First-principles data

* subsurface interstitial H under the W(110) surface, the most weakly bound atom of an adsorbed layer of 10.5 H atoms/nm² (6 per cell), with the others left on the surface, most stable site up to 2.15 Å deep: BEEF-vdW on rescaled rev-vdW-DF2 geometries (remark: the same calculation in rev-vdW-DF2 missed its lab check on pure metals) relative energy vs. surface H 1.36 eV
* subsurface interstitial H beneath the ferromagnetic Ni(100) surface, 1.8 H atoms/nm², most stable site 2.15 to 4.3 Å deep: rev-vdW-DF2 (remark: this method missed its lab check on pure metals) relative energy vs. surface H 0.59 eV